First-principles data

Crystal	Space group	System	Functional	Remark	Substitution energy [eV]
chalcopyrite CdSiAs2	I-42d	Ga substituting for Cd, 1 in 10	r²SCAN+D3(BJ)-ATM	-	0.9
A15 IrNb₃	-	substitutional Cr impurity at the Nb site, 1 in 24	SevenNet-l3i5 (machine-learned potential)	-	0.7
D019 Ti3In	P63/mmc	Si substituting for In, 1 in 6	r²SCAN	-	-1.1
zirconium disilicide (ZrSi₂)	C2/c	substitutional Bi impurity at the Si site (next to 4 Si and 4 Zr), 1 in 20	HSE06	-	1.8
dizirconium silicide (Zr₂Si)	I4/mcm	substitutional Sb impurity at the Zr site, 1 in 16	r²SCAN	doubtful: it includes the strain energy of another functional's geometry	1.4
hexagonal close-packed ruthenium	-	Zr at a substitutional site, 1 in 36	PET-MAD-S 1.6 (machine-learned potential)	-	-0.5
AlCu₂TeSe₂	Cm	substitutional P impurity at the Te site, 1 in 6	r²SCAN+rVV10	doubtful: it includes the strain energy of another functional's geometry	0.7
NbTi2Si2C5	P3m1	B substituting for C (next to 3 Si and 1 Ti), 1 in 15	PBEsol	-	0.7
Pb5SnTe6	P2/m	Sb substituting for Te (site 2 of 4), 1 in 12	PET-OMat-S (machine-learned potential)	-	1.1
1T-HfTe2	P-3m1	Sn substituting for Hf, 1 in 9	PET-OMat-S (machine-learned potential)	doubtful: it includes the strain energy of another functional's geometry	2.4
calcium orthostannate (Ca₂SnO₄)	Pbam	substitutional Cd impurity at the Sn site, 1 in 4	HSE06	-	5.9
Al₂PtRu	P4/mmm	substitutional Au impurity at the Pt site, 1 in 8	r²SCAN	-	1.8